With DFT (r2SCAN), we obtain for tetragonal Y5AuIn4 (No. 123) a ρλ product along the least favorable axis of 20.7 ×10⁻¹⁶ Ω m² and a spin polarization P of the electric current of -5 %.

Calculations on tetragonal ordered Hf0.8Ti0.2C (No. 87) with DFT (r2SCAN) yield a ρλ product along the least favorable axis of 28.8 ×10⁻¹⁶ Ω m².

Calculations on orthorhombic Mo2Ir3B5 (No. 44) with DFT (r2SCAN) yield a ρλ product along the least favorable axis of 18.1 ×10⁻¹⁶ Ω m².

Calculations on Ca3Cu2Sn4 (C2/m) with DFT (r2SCAN) yield a ρλ product along the least favorable axis of 53.6 ×10⁻¹⁶ Ω m².